compound  space group  case  theory  density of states within about 0.4 eV of the Fermi level [states/eV per atom]
Ti3ZrSi8  C222  neutral antisite Si on the Ti sublattice (site 2 of 2), 24-atom cell  PBE  0.427